Simulation summary

1. La2PdAl6Si4 [R-3m]: DFT (r2SCAN) G-modulus 46.9 GPa, elastic modulus 119 GPa, Poisson ratio 0.27, mass density 4.06 g/cc, inverse volume compressibility 85.3 GPa, A^U 0.37
2. PbV$_{6}$O$_{11}$ [C2/m]: r2SCAN+U μ_0M_s 0.60 T, spin polarisation at the Fermi level 100 %
3. Sc$_{3}$Hf$_{2}$Al$_{3}$ [Immm]: DFT (r2SCAN) Sc 3d PDOS at E$_{F}$ (states/eV/Sc atom) 0.57, Hf 5d PDOS at E$_{F}$ (states/eV/Hf atom) 0.88, Al 3p PDOS at E$_{F}$ (states/eV/Al atom) 0.19
4. Cu3Au-type LiAu$_{3}$: DFT (r2SCAN) first-neighbor distance r(Li–Au) 2.85 Å
5. AgScSe$_{2}$ [R3m]: DFT (r2SCAN) effective mass of holes in the a–b plane 0.43 m_0, hole effective mass along c 0.89 m_0
6. ordered SrZr$_{0.2}$Ti$_{0.8}$O$_{3}$ [R-3m]: DFT (r2SCAN) first-neighbor distance r(Ti–O) 1.93 Å, first-neighbor distance r(Zr–O) 2.06 Å, first-neighbor distance r(Sr–O) 2.74 Å
7. Ni3Cu [Cmmm]: DFT (r2SCAN) unscreened plasma frequency 6.43 eV, root-mean-square Fermi velocity 4.17 ×10⁵ m/s, ρλ 6.11 ×10⁻¹⁶ Ω m², minimum plasma energy ħω_p 6.18 eV, largest principal plasma frequency 6.88 eV, figure of merit ρλ along the optimal transport axis 5.04 ×10⁻¹⁶ Ω m²
8. Rb$_{3}$Ag$_{2}$VBr$_{9}$ [P-3m1]: r2SCAN+U+rVV10 μ_0M_s 0.077 T, spin polarisation at the Fermi level -64 %
9. Tl$_{5}$AuCl$_{8}$ [I-4]: r2SCAN+rVV10 ΔE$_{f}$ -1.00 eV/atom
10. strontium pyrotantalate (Sr$_{2}$Ta$_{2}$O$_{7}$) [C2/m]: DFT (r2SCAN) modulus of the tantalum nuclear quadrupole coupling e²Qq/h 1381 MHz, position of the highest-frequency peak in the tantalum NQR spectrum 295 MHz
11. Ti$_{3}$Ru$_{4}$Ga [R-3m]: DFT (r2SCAN) average net Bader charge per Ti atom 1.45 e, average net Bader charge per Ru atom -1.16 e, average net Bader charge per Ga atom 0.27 e
12. La2Mg2In3 [Cmcm]: DFT (r2SCAN) La 5d PDOS at E$_{F}$ (states/eV/La atom) 0.61, La 4f PDOS at E$_{F}$ (states/eV/La atom) 0.056, In 5s PDOS at E$_{F}$ (states/eV/In atom) 0.013, In 5p PDOS at E$_{F}$ (states/eV/In atom) 0.29